First-principles data

Crystal, Symmetry, Method, Result
trigonal MgZn2Se3, P31m, GGA-PBEsol, "second-order elastic constant C13 37.75 GPa; second-order elastic constant C33 102.7 GPa; second-order elastic constant C44 18.21 GPa; Poisson's ratio (Hill) 0.334; longitudinal acoustic velocity (polycrystalline average) 4.346 km/s; speed of sound (shear waves, polycrystal) 2.172 km/s"
tetragonal ordered FeSi0.5Ge0.5, P4/mmm, vdW-DF3-opt1, "second-order elastic constant C13 132.1 GPa; second-order elastic constant C33 425.7 GPa; second-order elastic constant C44 57.00 GPa; Poisson's ratio (Hill) 0.336; longitudinal acoustic velocity (polycrystalline average) 6.486 km/s; speed of sound (shear waves, polycrystal) 3.227 km/s"
rhombohedral Y2VPt3, R-3m, GGA-PBEsol, second-order elastic constant C13 108.0 GPa; second-order elastic constant C33 282.7 GPa; second-order elastic constant C44 50.27 GPa; maximum site-projected spin moment 0.531 μB; Poisson's ratio (Hill) 0.308; longitudinal acoustic velocity (polycrystalline average) 4.557 km/s
tetragonal ordered Mg0.25Hg0.25Zn0.5S, P-4m2, HISS, "second-order elastic constant C13 61.45 GPa; second-order elastic constant C33 95.52 GPa; second-order elastic constant C44 37.73 GPa; Poisson's ratio (Hill) 0.333; longitudinal acoustic velocity (polycrystalline average) 4.835 km/s; speed of sound (shear waves, polycrystal) 2.422 km/s"
rhombohedral Au2SnSb, R-3m, GGA-PBEsol, "second-order elastic constant C13 85.88 GPa; second-order elastic constant C33 96.45 GPa; second-order elastic constant C44 40.64 GPa; Poisson's ratio (Hill) 0.413; longitudinal acoustic velocity (polycrystalline average) 3.110 km/s; speed of sound (shear waves, polycrystal) 1.195 km/s"
LuH2Cl, R-3m, optPBE-vdW, second-order elastic constant C13 8.52 GPa; second-order elastic constant C33 45.19 GPa; second-order elastic constant C44 9.13 GPa; Poisson's ratio (Hill) 0.254
tetragonal LiVN2, I-42d, GGA-PBEsol, "second-order elastic constant C13 73.33 GPa; second-order elastic constant C33 153.8 GPa; second-order elastic constant C44 62.71 GPa; Poisson's ratio (Hill) 0.265; longitudinal acoustic velocity (polycrystalline average) 6.960 km/s; speed of sound (shear waves, polycrystal) 3.935 km/s"
K2AlInTe4, I-42m, HSE, "second-order elastic constant C13 6.64 GPa; second-order elastic constant C33 57.87 GPa; second-order elastic constant C44 9.04 GPa; Poisson's ratio (Hill) 0.246; longitudinal acoustic velocity (polycrystalline average) 2.695 km/s; speed of sound (shear waves, polycrystal) 1.564 km/s"
NaLaTe2, R-3m, GGA-PBEsol, "second-order elastic constant C13 18.95 GPa; second-order elastic constant C33 35.68 GPa; second-order elastic constant C44 15.91 GPa; Poisson's ratio (Hill) 0.265; longitudinal acoustic velocity (polycrystalline average) 3.115 km/s; speed of sound (shear waves, polycrystal) 1.760 km/s"
tetragonal TaRh2Al, P4/mmm, r²SCAN, "second-order elastic constant C13 168.9 GPa; second-order elastic constant C33 368.0 GPa; second-order elastic constant C44 133.1 GPa; Poisson's ratio (Hill) 0.289; longitudinal acoustic velocity (polycrystalline average) 5.737 km/s; speed of sound (shear waves, polycrystal) 3.126 km/s"
tetragonal TiCu2Sn, I4/mmm, GGA-PBEsol, second-order elastic constant C13 122.5 GPa; second-order elastic constant C33 117.8 GPa; second-order elastic constant C44 29.59 GPa; directionally averaged bare plasma frequency 4.461 eV; ab-plane unscreened plasma frequency 4.452 eV; Drude ħω_p (c-axis component) 4.479 eV
rhombohedral LuZn3InO6, R3m, GGA-PBEsol, "second-order elastic constant C13 80.75 GPa; second-order elastic constant C33 201.3 GPa; second-order elastic constant C44 41.49 GPa; Poisson's ratio (Hill) 0.350; longitudinal acoustic velocity (polycrystalline average) 5.357 km/s; speed of sound (shear waves, polycrystal) 2.572 km/s"
tetragonal Ca4GeS5, I4, GGA-PBEsol, "second-order elastic constant C13 19.30 GPa; second-order elastic constant C33 131.4 GPa; second-order elastic constant C44 28.19 GPa; Poisson's ratio (Hill) 0.232; longitudinal acoustic velocity (polycrystalline average) 6.093 km/s; speed of sound (shear waves, polycrystal) 3.599 km/s"
tetragonal IrAlCu2, P4mm, GGA-PBEsol, second-order elastic constant C13 165.7 GPa; second-order elastic constant C33 267.2 GPa; second-order elastic constant C44 117.3 GPa; directionally averaged bare plasma frequency 5.130 eV; ab-plane unscreened plasma frequency 5.751 eV; Drude ħω_p (c-axis component) 3.579 eV
CaMgLi, I4mm, HSE, "second-order elastic constant C13 14.86 GPa; second-order elastic constant C33 34.77 GPa; second-order elastic constant C44 16.31 GPa; Poisson's ratio (Hill) 0.222; longitudinal acoustic velocity (polycrystalline average) 5.369 km/s; speed of sound (shear waves, polycrystal) 3.211 km/s"
rhombohedral Ga2AsTe, R-3m, GGA-PBEsol, "second-order elastic constant C13 50.19 GPa; second-order elastic constant C33 108.8 GPa; second-order elastic constant C44 40.40 GPa; Poisson's ratio (Hill) 0.278; longitudinal acoustic velocity (polycrystalline average) 4.213 km/s; speed of sound (shear waves, polycrystal) 2.336 km/s"
tetragonal WRuCu2, I-4m2, GGA-PBEsol, second-order elastic constant C13 210.8 GPa; second-order elastic constant C33 397.1 GPa; second-order elastic constant C44 97.16 GPa; Poisson's ratio (Hill) 0.379
rhombohedral LaRhH6, R-3m, HSE, "second-order elastic constant C13 36.99 GPa; second-order elastic constant C33 110.6 GPa; second-order elastic constant C44 40.84 GPa; Poisson's ratio (Hill) 0.227; longitudinal acoustic velocity (polycrystalline average) 4.852 km/s; speed of sound (shear waves, polycrystal) 2.884 km/s"
LuSi2NbO8, I-4m2, GGA-PBEsol, "second-order elastic constant C13 138.4 GPa; second-order elastic constant C33 473.6 GPa; second-order elastic constant C44 95.43 GPa; Poisson's ratio (Hill) 0.299; longitudinal acoustic velocity (polycrystalline average) 7.759 km/s; speed of sound (shear waves, polycrystal) 4.157 km/s"
tetragonal Ru3Zn, P4/mmm, HSE, "second-order elastic constant C13 212.4 GPa; second-order elastic constant C33 268.8 GPa; second-order elastic constant C44 163.9 GPa; Poisson's ratio (Hill) 0.301; longitudinal acoustic velocity (polycrystalline average) 5.934 km/s; speed of sound (shear waves, polycrystal) 3.163 km/s"
trigonal LiScSSe, P3m1, r²SCAN, second-order elastic constant C13 25.55 GPa; second-order elastic constant C33 85.10 GPa; second-order elastic constant C44 5.11 GPa; Poisson's ratio (Hill) 0.348
tetragonal Li3InAl2S6, I-4, GGA-PBEsol, "second-order elastic constant C13 39.74 GPa; second-order elastic constant C33 60.73 GPa; second-order elastic constant C44 30.09 GPa; Poisson's ratio (Hill) 0.310; longitudinal acoustic velocity (polycrystalline average) 5.229 km/s; speed of sound (shear waves, polycrystal) 2.742 km/s"
tetragonal ordered Rb0.5Na0.5MgP, P4mm, GGA-PBEsol, "second-order elastic constant C13 15.80 GPa; second-order elastic constant C33 23.13 GPa; second-order elastic constant C44 10.07 GPa; Poisson's ratio (Hill) 0.237; longitudinal acoustic velocity (polycrystalline average) 4.325 km/s; speed of sound (shear waves, polycrystal) 2.539 km/s"
Ir2NiAg2, R-3m, GGA-PBEsol, second-order elastic constant C13 123.7 GPa; second-order elastic constant C33 330.2 GPa; second-order elastic constant C44 62.42 GPa; maximum site-projected spin moment 0.236 μB; Poisson's ratio (Hill) 0.313; longitudinal acoustic velocity (polycrystalline average) 4.725 km/s